r2SCAN on HSE06 geometries gives the gallium–yttrium complex (Ga_Al–Y_Al) in sapphire (alumina) (charge -1, spin 1/2, about C1 symmetry, nucleus: O with 2 Al at 1.74 to 1.83 Å, 1 Ga at 2.04 Å and 1 Y at 2.20 Å, 2.04 Å from the atom with the most spin) (remark: this charge is never the stable one) a C_Q(¹⁷O) of 2.42 MHz and a spin density integrated over the atom's Voronoi cell of 0.131 electrons.
r2SCAN on HSE06 geometries predicts that the barium–sulfur complex (Ba_Hf–S_O) in monoclinic hafnium oxide (charge +1, spin 1/2, on the O site with 3 Hf at a mean 2.08 Å, about C1 symmetry, nucleus: O with 1 S at 1.66 Å, 2 Hf at 2.19 to 2.27 Å and 1 Ba at 2.59 Å, 1.66 Å from the atom with the most spin) (remark: this charge is never the stable one) has a C_Q(¹⁷O) of -7.78 MHz and a spin density integrated over the atom's Voronoi cell of 0.119 electrons.
PBEsol on HSE06 geometries predicts that the gallium–nitrogen complex (Ga_Hf–N_O) in HZO in Pc, #7 (polar orthorhombic phase, Hf and Zr in alternate (001) planes, charge -1, spin 1/2, on the O site with 2 Hf and 1 Zr at a mean 2.11 Å, about C1 symmetry, nucleus: O with 1 Hf at 2.00 Å, 1 Ga at 2.10 Å and 1 Zr at 2.11 Å, 2.7 Å from the atom with the most spin) (remark: this charge is never the stable one; the sign means little, as η is near 1) has a C_Q(¹⁷O) of -1.71 MHz.
PBEsol on HSE06 geometries predicts that the fluorine–titanium complex (F_O–Ti_Hf) in zircon-type hafnium silicate (charge 0, spin 1/2, about Cs symmetry, nucleus: O with 1 Si at 1.62 Å, 1 Ti at 2.01 Å and 1 Hf at 2.21 Å, 2.01 Å from the atom with the most spin) (remark: the sign means little, as η is near 1) has a C_Q(¹⁷O) of -2.21 MHz.
HSE06 predicts that tantalum incorporated on the zirconium sublattice (Ta_Zr) in monoclinic zirconia (charge 0, spin 1/2, about C1 symmetry, nucleus: O with 1 Ta at 2.12 Å and 3 Zr at 2.16 to 2.27 Å, 2.12 Å from the atom with the most spin) (remark: the sign means little, as η is near 1) has a C_Q(¹⁷O) of 1.10 MHz and an asymmetry parameter of the electric-field-gradient (EFG) tensor of 0.97.
r2SCAN on HSE06 geometries gives the germanium–oxygen complex (Ge_La–O_i) in hexagonal lanthanum oxide (charge +2, spin 1/2, about C1 symmetry, nucleus: O with 1 O at 1.32 Å and 5 La at 2.61 to 3.20 Å, 1.32 Å from the atom with the most spin) a C_Q(¹⁷O) of -14.2 MHz and a spin density integrated over the atom's Voronoi cell of 0.345 electrons.
PBEsol on HSE06 geometries predicts that the scandium–titanium complex (Sc_Mg–Ti_Mg) in periclase (magnesium oxide) (charge +1, spin 1, about C2v symmetry, nucleus: O with 5 Mg at 2.08 to 2.12 Å and 1 Ti at 2.16 Å, 2.16 Å from the atom with the most spin, mean of 2 alike) (remark: the sign means little, as η is near 1) has a C_Q(¹⁷O) of 0.45 MHz.